DFT results

With DFT-r2SCAN, we obtain for monoclinic NiTaSi [P2_1/m] a shortest Ni–Si distance of 2.28 Å and a shortest Ta–Si distance of 2.53 Å.